DFT results

At the WC level, the (10-10) surface of In3 Ni1 Rh2 (P-3m1, no. 164) (11.6-Å-thick slab) shows a vacuum work function of 4.18 eV.
At the optB88-vdW level, the (100) surface of Au4 In1 Sb2 Sn1 (I4/mmm, no. 139) (5.6-Å-thick slab) shows a vacuum work function of 4.65 eV.
At the HISS level, the (110) surface of Al3 Mn4 Ta1 (P4/mmm, no. 123) (6.3-Å-thick slab) shows a vacuum work function of 4.28 eV.
At the r²SCAN level, the (010) surface of Co1 Pt5 (Cmmm, no. 65) (17.4-Å-thick slab) shows a vacuum work function of 5.44 eV.
According to HISS, the (001) surface of Co4 Ni5 (I4/mmm, no. 139) (3.5-Å-thick slab) (remark: doubtful: the run may have ended in a false, metastable or unconverged electronic or spin state) has a vacuum work function of 3.99 eV.
At the HSE level, the (10-11) surface of LaAg8Te6 (R-3) (12.6 Å film) shows a vacuum work function of 5.51 eV.
At the HSE level, the (110) surface of Zr2VN2 (C2/m) (8.2 Å film) shows a vacuum work function of 2.80 eV.
At the HISS level, the (11-20) surface of Ca3 La2 (R-3m, no. 166) (3.7-Å-thick slab) shows a vacuum work function of 2.94 eV.